crystal	space group	system	theory	remark	ionization energy [eV]
Bi4Sb2Se4Te5	Cm	sheet, 1 layer	r2SCAN+rVV10	doubtful	5.41
K2Cd3SnP4	Cm	(010) surface, 8.6 Å film	DFT-r2SCAN	-	4.32
caesium ozonide (CsO₃)	P2₁/c, monoclinic	(001) face, 3.9 Å thick film	DFT-PBEsol	doubtful: the cells may differ in a second way, such as a distortion that only some of them made, so their differences needn't come from the stated change	3.80
Sn₂CaRb₂Se₄(010) slab	C2/m, monoclinic	8.3 Å thick film	BEEF-vdW	-	4.39